Simulation summary

formula & case & functional & remark & result \\
\hline
InGaZnO₄ in the amorphous state & O atom (bonded to 1 Ga and 3 Zn; 3.77 Å from the defect) at interstitial H (charge -1; as a hydroxyl; nearest metals In at 2.6 Å, Zn at 2.6 Å, Ga at 2.7 Å, Ga at 2.8 Å and In at 3.0 Å) & LAK on r2SCAN geometries & such values missed their lab check; a learned potential made the glass; metals trap two of the electrons, and in HSE06 such forms are almost never as stable as charge +1; includes a lasting rearrangement of the glass & ¹⁷O quadrupolar coupling constant C_Q -3.78 MHz \\
amorphous 1:3:2 indium-gallium-zinc oxide & O atom (bonded to 2 Ga and 1 Zn at 1.84 to 1.93 Å), quenched sample no. 4, free of defects & HSE06 on r2SCAN geometries & such values missed their lab check; a learned potential made the glass & ¹⁷O quadrupolar coupling constant C_Q 4.92 MHz \\
amorphous 1:1:4 indium-gallium-zinc oxide & O atom (bonded to 1 Ga and 2 Zn; 2.91 Å from the defect) at an O vacancy holding one H (charge -1; as H on metal; the missing O was bonded to 4 Zn; nearest metals Zn at 1.1 Å, Zn at 1.6 Å, Zn at 2.2 Å, Zn at 3.2 Å and Zn at 3.3 Å) & HSE06 on r2SCAN geometries & such values missed their lab check; a learned potential made the glass; metals trap two of the electrons, and in HSE06 such forms are almost never as stable as charge +1; includes a lasting rearrangement of the glass & ¹⁷O quadrupolar coupling constant C_Q -4.97 MHz \\
amorphous Ga2O3 & O atom (bonded to 3 Ga; 1.67 Å from the defect) at an O vacancy (charge +2; the missing O was bonded to 3 Ga; nearest metals Ga at 1.7 Å, Ga at 2.0 Å, Ga at 2.0 Å, Ga at 3.0 Å and Ga at 3.5 Å) & HSE06 on r2SCAN geometries & such values missed their lab check; a learned potential made the glass; includes a lasting rearrangement of the glass & ¹⁷O quadrupolar coupling constant C_Q 5.53 MHz \\
amorphous 1:1:2 indium-gallium-zinc oxide & O atom (bonded to 2 In and 2 Zn; 3.03 Å from the defect) at interstitial H (charge +1; as a hydroxyl; nearest metals Ga at 2.4 Å, Zn at 2.5 Å, Zn at 2.6 Å, Zn at 2.8 Å and Ga at 2.9 Å) & LAK on r2SCAN geometries & such values missed their lab check; a learned potential made the glass & ¹⁷O quadrupolar coupling constant C_Q -2.20 MHz \\
amorphous In-Ga-Zn oxide (In:Ga:Zn = 1:4:1) & O atom (bonded to 1 In and 2 Ga at 1.82 to 2.07 Å), defect-free, quenched sample 1 & r2SCAN with semicore states & such values missed their lab check; a learned potential made the glass & ¹⁷O quadrupolar coupling constant C_Q 6.42 MHz \\
amorphous 2:1:1 indium-gallium-zinc oxide & O atom (bonded to 1 In, 1 Ga and 1 Zn; 3.75 Å from the defect) at an O vacancy (charge +2; the missing O was bonded to 2 In and 2 Zn; nearest metals Zn at 1.8 Å, Zn at 2.1 Å, In at 2.3 Å, In at 2.7 Å and Ga at 3.3 Å) & HSE06 on r2SCAN geometries & such values missed their lab check; a learned potential made the glass; includes a lasting rearrangement of the glass & ¹⁷O quadrupolar coupling constant C_Q 5.60 MHz \\
amorphous 1:2:1 indium-gallium-zinc oxide & O atom (bonded to 1 In and 2 Zn; 2.92 Å from the defect) at an O vacancy holding one H (charge -1; as H on metal; the missing O was bonded to 1 Ga and 3 Zn; nearest metals Zn at 1.7 Å, Zn at 1.8 Å, Zn at 2.3 Å, Ga at 2.8 Å and In at 3.5 Å) & LAK on r2SCAN geometries & such values missed their lab check; a learned potential made the glass; metals trap two of the electrons, and in HSE06 such forms are almost never as stable as charge +1 & ¹⁷O quadrupolar coupling constant C_Q 3.70 MHz \\
In₂O₃ in the amorphous state & O atom (bonded to 4 In; 3.58 Å from the defect) at an O vacancy holding one H (charge +1; as H on metal; the missing O was bonded to 3 In; nearest metals In at 2.3 Å, In at 2.7 Å, In at 2.8 Å, In at 2.8 Å and In at 3.6 Å) & LAK on r2SCAN geometries & such values missed their lab check; a learned potential made the glass & ¹⁷O quadrupolar coupling constant C_Q -1.86 MHz \\
amorphous Ga-Zn mixed oxide with a molar Ga-to-Zn ratio of 1:1 & O atom (bonded to 1 Ga and 2 Zn at 1.83 to 1.96 Å), quenched sample no. 2, free of defects & LAK on r2SCAN geometries & such values missed their lab check; a learned potential made the glass & ¹⁷O quadrupolar coupling constant C_Q 5.24 MHz \\
amorphous Ga-Zn mixed oxide with a molar Ga-to-Zn ratio of 1:2 & O atom (bonded to 1 Ga and 2 Zn; 2.92 Å from the defect) at an O vacancy (charge 0; the missing O was bonded to 2 Ga and 1 Zn; nearest metals Ga at 1.5 Å, Ga at 1.6 Å, Zn at 2.0 Å, Zn at 2.7 Å and Zn at 3.6 Å) & LAK on r2SCAN geometries & such values missed their lab check; a learned potential made the glass & ¹⁷O quadrupolar coupling constant C_Q 5.01 MHz \\
amorphous In-Zn mixed oxide with a molar In-to-Zn ratio of 1:5 & O atom (neighbours Zn at 1.95 Å (which has 4 O), Zn at 2.03 Å (4 O), Zn at 2.07 Å (4 O), In at 2.14 Å (4 O); 2.54 Å from the defect) at an O vacancy holding one H (charge +1; as H on metal; the missing O was bonded to 1 In and 4 Zn; nearest metals Zn at 1.8 Å, Zn at 2.2 Å, In at 2.2 Å, Zn at 2.6 Å and Zn at 2.7 Å) & r2SCAN & such values missed their lab check; a learned potential made the glass; the sign means little, as η is near 1 & ¹⁷O quadrupolar coupling constant C_Q 1.20 MHz; quadrupolar asymmetry 0.89 \\
amorphous 4:2:3 indium-gallium-zinc oxide & O atom (bonded to 2 In, 1 Ga and 1 Zn; 3.62 Å from the defect) at interstitial H (charge +1; as a hydroxyl; nearest metals Ga at 2.3 Å, Zn at 2.4 Å, Ga at 2.8 Å, In at 3.1 Å and Zn at 3.2 Å) & LAK on r2SCAN geometries & such values missed their lab check; a learned potential made the glass & ¹⁷O quadrupolar coupling constant C_Q -1.80 MHz \\
amorphous In-Ga-Zn oxide (In:Ga:Zn = 3:2:1) & O atom (bonded to 1 In, 1 Ga and 2 Zn; 2.99 Å from the defect) at an O vacancy holding one H (charge -1; as H on metal; the missing O was bonded to 2 In and 2 Ga; nearest metals Ga at 2.0 Å, In at 2.1 Å, In at 2.2 Å, Ga at 2.2 Å and In at 3.5 Å) & LAK on r2SCAN geometries & such values missed their lab check; a learned potential made the glass; metals trap two of the electrons, and in HSE06 such forms are almost never as stable as charge +1 & ¹⁷O quadrupolar coupling constant C_Q -3.47 MHz \\
amorphous 5:1:6 indium-gallium-zinc oxide & O atom (bonded to 1 In, 2 Ga and 1 Zn; 2.88 Å from the defect) at an O vacancy holding one H (charge -1; as H on metal; the missing O was bonded to 1 In, 1 Ga and 1 Zn; nearest metals Ga at 1.8 Å, Zn at 2.1 Å, In at 2.7 Å, In at 3.0 Å and Zn at 3.0 Å) & HSE06 on r2SCAN geometries & such values missed their lab check; a learned potential made the glass; it may ionize in a larger cell; metals trap two of the electrons, and in HSE06 such forms are almost never as stable as charge +1; includes a lasting rearrangement of the glass & ¹⁷O quadrupolar coupling constant C_Q 3.00 MHz \\
amorphous 2:3:1 indium-gallium-zinc oxide & O atom (bonded to 2 In and 1 Ga; 3.89 Å from the defect) at interstitial H (charge -1; as H on metal; nearest metals Ga at 1.5 Å, Ga at 1.9 Å, Ga at 3.1 Å, Ga at 3.6 Å and In at 3.8 Å) & r2SCAN & such values missed their lab check; a learned potential made the glass; usually not the lowest form at this charge; includes a lasting rearrangement of the glass & ¹⁷O quadrupolar coupling constant C_Q 4.08 MHz; quadrupolar asymmetry 0.69 \\
amorphous In-Ga-Zn oxide (In:Ga:Zn = 5:1:3) & O atom (bonded to 2 In and 2 Zn at 1.91 to 2.25 Å), defect-free, quenched sample 4 & r2SCAN with semicore states & such values missed their lab check; a learned potential made the glass & ¹⁷O quadrupolar coupling constant C_Q -2.36 MHz \\
amorphous 3:1:2 indium-gallium-zinc oxide & O atom (bonded to 1 In and 2 Zn at 1.90 to 1.99 Å), quenched sample no. 7, free of defects & r2SCAN with semicore states & such values missed their lab check; a learned potential made the glass & ¹⁷O quadrupolar coupling constant C_Q 3.71 MHz \\
amorphous In-Ga mixed oxide with a molar In-to-Ga ratio of 1:1 & O atom (bonded to 1 In and 2 Ga; to 2 In and 2 Ga without the defect; 3.39 Å from the defect) at interstitial H (charge +1; as a hydroxyl; nearest metals In at 2.7 Å, In at 2.7 Å, In at 2.7 Å, Ga at 3.0 Å and In at 3.3 Å) & LAK on r2SCAN geometries & such values missed their lab check; a learned potential made the glass & ¹⁷O quadrupolar coupling constant C_Q 4.84 MHz \\
amorphous In-Ga-Zn oxide (In:Ga:Zn = 10:1:1) & O atom (bonded to 4 In; 3.37 Å from the defect) at an O vacancy holding one H (charge -1; as H on metal; the missing O was bonded to 4 In; nearest metals In at 2.2 Å, In at 2.4 Å, In at 2.5 Å, In at 2.6 Å and In at 2.6 Å) & LAK on r2SCAN geometries & such values missed their lab check; a learned potential made the glass; it may ionize in a larger cell; metals trap two of the electrons, and in HSE06 such forms are almost never as stable as charge +1 & ¹⁷O quadrupolar coupling constant C_Q -2.06 MHz \\
amorphous 2:2:1 indium-gallium-zinc oxide & O atom (bonded to 2 In and 1 Ga; 3.21 Å from the defect) at interstitial H (charge -1; as H on metal; nearest metals In at 1.7 Å, In at 3.1 Å, In at 3.2 Å, Ga at 3.4 Å and Ga at 3.5 Å) & r2SCAN & such values missed their lab check; a learned potential made the glass; usually not the lowest form at this charge; includes a lasting rearrangement of the glass & ¹⁷O quadrupolar coupling constant C_Q 5.07 MHz; quadrupolar asymmetry 0.43 \\
amorphous In-Zn mixed oxide with a molar In-to-Zn ratio of 5:1 & O atom (bonded to 3 In and 1 Zn; 3.59 Å from the defect) at an O vacancy (charge 0; the missing O was bonded to 1 In and 2 Zn; nearest metals In at 1.7 Å, Zn at 1.7 Å, Zn at 2.6 Å, In at 3.5 Å and In at 3.6 Å) & r2SCAN & such values missed their lab check; a learned potential made the glass; the sign means little, as η is near 1 & ¹⁷O quadrupolar coupling constant C_Q -1.96 MHz; quadrupolar asymmetry 0.93 \\
amorphous In-Zn mixed oxide with a molar In-to-Zn ratio of 2:1 & O atom (bonded to 2 In and 2 Zn at 1.96 to 2.20 Å), quenched sample no. 1, free of defects & HSE06 on r2SCAN geometries & such values missed their lab check; a learned potential made the glass & ¹⁷O quadrupolar coupling constant C_Q -0.79 MHz \\
amorphous In-Ga mixed oxide with a molar In-to-Ga ratio of 3:1 & O atom (bonded to 2 In and 2 Ga at 1.88 to 2.44 Å), quenched sample no. 1, free of defects & r2SCAN with semicore states & such values missed their lab check; a learned potential made the glass & ¹⁷O quadrupolar coupling constant C_Q -2.29 MHz \\